Simulation summary

With r2SCAN meta-GGA, we obtain for RuSi (space group Pm-3m, cubic) (in biaxial tension in (100), equal strains in the plane, free along its normal) an in-plane Cauchy stress (σ_1 + σ_2)/2 under 0.8% biaxial strain of 4.72 GPa, an in-plane Cauchy stress (σ_1 + σ_2)/2 under 2% biaxial strain of 11.3 GPa, an in-plane Cauchy stress (σ_1 + σ_2)/2 under 4% biaxial strain of 20.8 GPa and an in-plane Cauchy stress (σ_1 + σ_2)/2 under 6% biaxial strain of 28.6 GPa.
Calculations on substitutional germanium on the aluminum site next to substitutional zirconium on the aluminum site in AlN (charge +1, spin 1/2, about Cs symmetry, nucleus: N with 1 Ge at 1.85 Å, 2 Al at 1.91 Å and 1 Zr at 2.24 Å, 2.24 Å from the atom with the most spin) with HSE06 hybrid DFT (remark: this charge is never the stable one; rough, as it's sensitive to the k-mesh) yield an isotropic part of the nitrogen-14 hyperfine tensor of 0.19 MHz and a ¹⁴N dipolar HFCC A_dip (A∥ = A_iso + 2A_dip) of 0.70 MHz.
With ωB97X-D3(BJ), we obtain for the product complex for the gas-phase ligand-exchange reaction IrCl(CO)₃ + Al(C₂H₅)₃ → Ir(C₂H₅)(CO)₃ + Al(C₂H₅)₂Cl (singlet) an Al–Cl distance (bond formed in the reaction) of 2.17 Å and a Mayer bond order of the Al–Cl bond formed in the reaction of 0.98.
Calculations on a surface Hf atom (bonded to 6 O, and to O of the adsorbate; 1.6 Å below the adsorbate-free surface's top heavy atom) beside the adsorbed product of the step O-H* + VOCl3 → O-VOCl2* + HCl on hydroxylated (-111) face of monoclinic-phase HfO₂ bearing 2.3 terminal and 2.3 bridging OH groups per square nanometer (coverage 0.76 per nm²) with r2SCAN+rVV10 (remark: the product may have lower forms) yield a length of the shortest hafnium–oxygen bond of 2.01 Å, a distance from Hf to its farthest bonded O neighbor of 2.30 Å and a r(Hf_surf–O_ads) of 2.15 Å.
Calculations on the reaction HCOOH* → HCOO* + H* on Rh(211) precovered with 2.8 CH2CHCH2 per nm² (1.07 nm² cell) with optB88-vdW//rev-vdW-DF2 (remark: the same calculation in rev-vdW-DF2 missed its lab check on clean surfaces' barriers; any barrier to entering the layer is left out) yield a TS energy vs. gas-phase reactant of -0.40 eV.
Calculations on InMe3 adsorbed on GaAs(100)-(2×2), ending in As dimers with one H each (coverage 0.78 per nm², reacted: split into InC2H6 (on As) and CH3 (on As), 1 In-C bond opened) with ωB97M-V//r2SCAN+rVV10 (remark: not checked against measurements; other products may be lower) yield a reaction energy for chemisorption from the gas, with reaction at the surface (negative = exothermic) of -1.90 eV.
With HSE06 on r2SCAN geometries, we obtain for GaN (space group F-43m) (in tension along [110], other stresses relaxed) (remark: the same calculation in r2SCAN missed its lab check) an estimated ideal tensile strength σ_ideal at the r2SCAN peak-stress strain of 35.8 GPa.
Calculations on an O atom (bonded to 2 Ga and 1 Zn; 3.27 Å from the defect) at interstitial H (charge +1; as a hydroxyl; nearest metals Ga at 2.4 Å, Ga at 2.5 Å, Ga at 2.5 Å, Zn at 3.0 Å and Ga at 3.1 Å) in amorphous Ga-Zn-O with Ga:Zn = 5:1 with r2SCAN meta-GGA (remark: such values missed their lab check; a learned potential made the glass) yield a nuclear quadrupole coupling constant C_Q of ¹⁷O of -4.52 MHz and a quadrupolar asymmetry parameter η_Q of 0.83.
Calculations on the reaction N-H* + V(NMe2)4 → N-V(NMe2)3* + HNMe2 (first ligand exchange) on β-Si3N4(0001) with 6.0 NH2 and 6.0 NH per nm² (1.50 nm² cell) with ωB97M-V//r2SCAN+rVV10 (remark: r2SCAN+rVV10 missed its lab check on barriers) yield an E_a from the adsorbed state of 1.53 eV, an apparent barrier referenced to separated reactants of 0.83 eV and a barrier for the back reaction of the adsorbed products of 0.32 eV.
With r2SCAN meta-GGA, we obtain for an O atom (bonded to 1 Ga and 3 Zn; 3.60 Å from the defect) at interstitial H (charge -1; as a hydroxyl; nearest metals Zn at 2.4 Å, Zn at 2.4 Å, Zn at 2.5 Å, Ga at 2.6 Å and Zn at 2.8 Å) in amorphous Ga-Zn-O with Ga:Zn = 1:5 (remark: such values missed their lab check; a learned potential made the glass; metals trap two of the electrons, and in HSE06 such forms are almost never as stable as charge +1) a nuclear quadrupole coupling constant C_Q of ¹⁷O of 4.36 MHz and a quadrupolar asymmetry parameter η_Q of 0.83.
With HSE06-D3(BJ) on r2SCAN+rVV10 geometries, we obtain for one Si atom on suspended monolayer hexagonal BN with a hexavacancy of one ring (where it lands) a computed occupied–unoccupied gap at the Brillouin-zone centre (66-atom periodic sheet) of 2.27 eV.
With HSE06 hybrid DFT, we obtain for substitutional hafnium on the gallium site next to a missing oxygen atom in β-Ga₂O₃ (space group C2/m, monoclinic) (on the Ga site with 6 O neighbours at a mean 2.00 Å and the O site with 3 Ga neighbours at a mean 1.87 Å, net spin 1 μB at charge +2 and 0 μB at charge +1, in a metastable form at charge +2) (remark: one charge is never the lowest (negative U); the pair isn't bound at some charges; such barriers missed their lab check, and real ones can be far lower) an activation barrier for capture of an electron at charge +2, Marcus model of 0.32 eV.
With HSE06 on r2SCAN geometries, we obtain for an H atom (neighbours Ga at 1.64 Å (which has 4 O), In at 2.14 Å (5 O); nearest O at 2.64 and 2.72 Å) at an O vacancy holding one H (charge +1; as H on metal; the missing O was bonded to 3 In and 1 Ga; nearest metals Ga at 1.8 Å, In at 2.2 Å, In at 2.5 Å, In at 2.8 Å and In at 3.6 Å) in a-InGaZnO (In:Ga:Zn = 10:1:1) (remark: such values missed their lab check, which had only other elements; a learned potential made the glass; the structure isn't a minimum in HSE06) a ²H NMR quadrupolar coupling parameter C_Q of 0.067 MHz and a quadrupolar asymmetry parameter η_Q of 0.12.
Calculations on dissociation of adsorbed SiIOH into SiOH* and I* on Si-terminated Mo₅Si₃(110) with harmonic transition-state theory on RPBE//rev-vdW-DF2 yield a 200 °C forward rate constant, log10(k/s⁻¹) of 8.6, a 300 °C forward rate constant, log10(k/s⁻¹) of 9.3, a 400 °C forward rate constant, log10(k/s⁻¹) of 9.8 and a log10 of the reverse rate coefficient in s⁻¹ per surface site at 300 °C, for unit coverages of the reacting species of 4.9.
With r2SCAN on HSE06 geometries, we obtain for substitutional manganese on the boron site in BN (space group F-43m, cubic) (charge -1, spin 5/2, about Td symmetry, nucleus: N with 4 B at 1.56 to 1.59 Å, 3.0 Å from the atom with the most spin, mean of 12 alike) a ¹⁴N quadrupole coupling constant e²qQ/h of -0.20 MHz and an integrated spin magnetization in the atom's Voronoi volume of 0.008 electrons.
Calculations on the ligand transfer F* + BCl3 → Cl* + BFCl2, which hands Cl to a top Hf atom (originally bonded to 6 F) on HfOF₂ in the amorphous phase (1.39 nm² cell) with HSE06-D3(BJ)//r2SCAN+rVV10 (remark: not checked against measurements; one site of one small amorphous model) yield an energy of the most strongly bound state found relative to the separated reactants of -1.36 eV and a reaction energy from the deepest bound state found to the separated products of 0.99 eV.
Calculations on gaseous Co(CO)(NO)(PH3) (name: carbonyl(nitrosyl)(phosphine)cobalt) with binary-encounter-Bethe (BEB) theory on G0W0 levels//ωB97X-D3(BJ) (remark: not checked against measurements; spin-contaminated) yield a k_iz (Maxwellian, T_e = 2 eV) of 7e-16 m³/s, a k_iz (Maxwellian, T_e = 3 eV) of 4.1e-15 m³/s, a k_iz (Maxwellian, T_e = 5 eV) of 2.2e-14 m³/s and a k_iz (Maxwellian, T_e = 10 eV) of 1e-13 m³/s.
Calculations on an In atom (bonded to 6 O at 2.10 to 2.37 Å) in amorphous In-Ga-Zn oxide (In:Ga:Zn = 3:2:1) (defect-free, quenched sample 3) with HSE06 on r2SCAN geometries (remark: such values missed their lab check, which had only other elements; a learned potential made the glass) yield a nuclear quadrupole interaction constant C_Q(¹¹⁵In) of 158 MHz.
Calculations on substitutional B on the Al site at the Al core of the undissociated 60° dislocation in AlAs (space group F-43m, cubic) (Burgers vector 1/2⟨110⟩, line along ⟨110⟩, glide plane (111), core structure: glide set, with a 5/7 ring and a single period, one defect per 16.1 Å of line) with r2SCAN meta-GGA yield a nearest-neighbor distance of B at the dislocation core, charge state 0 of 2.03 Å, a q_Löwdin(B) at the dislocation core, defect charge q = 0 of -0.33 e, a separation between the most favourable binding site and the centre of the dislocation core in charge state 0 of 1.1 Å and an excess Voronoi cell volume in the defect-free core at its preferred segregation site (charge state 0) of 18.6 %.
With r2SCAN on r2SCAN+rVV10 geometries, we obtain for an N atom (in C4H12N2Si; bonded to 2 C and Si, and to Ir of the surface) of reacted SiH2(NMe2)2 (split into C4H12N2Si (on Ir) and 2 × H (on Ir)) on bare (111)-oriented iridium surface (coverage 0.98 per nm²) (remark: other products may be lower) a Q_Bader of N (ground state) of -1.39 e, a q_Bader(N) with the core hole (hole charge included) of -1.28 e and a screening electrons gained by the adsorbate with the core hole (Bader count, which overstates charge transfer) of 0.71.
With HISS, we obtain for an oxygen interstitial in baddeleyite (ZrO₂) (net spin 1 μB at charge +1 and 0 μB at charge 0) (remark: one charge is never the lowest (negative U); one vibration describes it poorly; the host also self-traps holes; such barriers missed their lab check, and real ones can be far lower) a height of the crossing point above the initial-state minimum in the configuration coordinate diagram, hole capture at q = 0 of 0.02 eV and a Marcus hole-capture barrier, q = 0 of 0.02 eV.
With ωB97X-D3(BJ), we obtain for the gas-phase acac-for-silyl exchange Ni(acac)2 + SiH₂Cl₂ → Ni(SiHCl₂)(acac) + Hacac (Hacac: acetylacetone (enol), acac: acetylacetonate) (remark: a ground state's spin is unsure) a d(Ni-O) for the reacting bond of reactant 1 of 1.93 Å, a MBO of the reacting Ni–O bond in reactant 1 of 1.03 and a net charge on the Ni atom in reactant 1 by Hirshfeld partitioning of 0.42 e.
Calculations on an added Mo atom in a-TeO₂ (charge +4, Fermi level at mid-gap, mean over cells' lowest sites) with r2SCAN+rVV10 on r2SCAN geometries (remark: not checked against measurements; a learned potential made the glass) yield a solution energy referenced to bulk Mo of -1.03 eV and a solution energy relative to an isolated Mo atom of -7.02 eV.
With ωB97M-V/SMD//B3LYP-D4, we obtain for the intermediate for In-O bond breaking in In₂O₃ wet etching by aqueous Cl⁻ (cluster model In(OH)₂(H₂O)-OIn(OH)₂(H₂O)) (3 further explicit waters, etchant at 1 mol/L, a path on which the metal first binds the new group; at this point: with the bond whole and a new group other than water on the metal) a Wiberg bond index (WBI) for the In-O bond to the departing group of 0.34.